Simulation summary

Task: estimate the transition-state theory on rev-vdW-DF2//r²SCAN+rVV10 (no better than guessing on published processes) result for the initial uptake of bis(ethylcyclopentadienyl)ruthenium after the inhibitor bis(dimethylamino)dimethylsilane (100 Pa; a full layer wherever it stays) on Cu2O(100) with 5.6 bridging OH per nm² (a model of copper's native oxide) versus methylated amorphous SiO2 (a model of SiOCH), with 2.8 Si-CH3 and 1.4 OH per nm² (precursor at 10 Pa) (remark: this method missed its lab check on sticking probabilities; first steps on ideal surfaces, not a film's selectivity; one patch of a glass that a learned potential made; the slab may have a lower form; this approach missed its lab check on selectivity; uptake on SiOCH may be too high; uptake on oxidised Cu is rough).
Answer: lg of the uptake rate on surface-oxidised Cu relative to that on SiOCH, at 150 °C 15.9, lg of the uptake rate on surface-oxidised Cu relative to that on SiOCH, at 250 °C 12.0 and lg of the uptake rate on surface-oxidised Cu relative to that on SiOCH, at 350 °C 9.5